When a C atom (in CO; bonded to O, and to 3 Mo of the surface) of reacted tricarbonyl(2,3-dimethylbutadiene)ruthenium (split into C8H10O2Ru (on Mo) and CO (on Mo)) on bare Mo(110) (coverage 0.89 per nm²) is calculated with r²SCAN+rVV10 (remark: other products may be lower), the C-O bond distance is 1.23 Å, the shortest C–Mo_surf bond distance is 1.98 Å, the longest adsorbate–surface C–Mo bond is 2.43 Å and the height z (z = 0 at the top heavy atom of the adsorbate-free surface) is 1.5 Å.
We ran r²SCAN+rVV10 on a C atom (bonded to O and Co) of intact adsorbed CoCp(CO)2 on hydroxylated (-111) surface of monoclinic HfO2 with 2.3 terminal and 2.3 bridging OH groups per nm² (at a coverage of 0.76/nm²) (remark: a bond of the surface opens) and found that its C-O bond distance is 1.18 Å, its C-Co bond distance is 1.67 Å and its height z (z = 0 at the top heavy atom of the adsorbate-free surface) is 0.9 Å.
We ran RPBE at r²SCAN's lattice on the B–C complex (BSi–CSi) in α-quartz silica in P3221 (charge state 0, C1 symmetry) and found that its smallest bond length r(C–O) at the defect centre is 1.209 Å and its ⟨d(B–O)⟩ over 3 O neighbors of the defect B is 1.379 Å.